Crystal & Symmetry & Functional & ΔE_f [eV per atom] \\
\hline
TaWS4 & Pmmn & r2SCAN+D3(BJ) & -1.13 \\